AuRh3 [Pm-3m] | DFT (PBEsol) (remark: doubtful: two programs disagree under PBEsol) | net moment 0.1 μB/atom
TaTi4CN4 [P3m1] | mBEEF (remark: doubtful: the run may have ended in a false, metastable or unconverged electronic or spin state) | net moment 0.3 μB/atom
CoTi5 [P4/mmm] | AM05 | net moment 0.0 μB/atom
AlPtNiMn [F-43m] | r2SCAN+rVV10 | net moment 1.2 μB/atom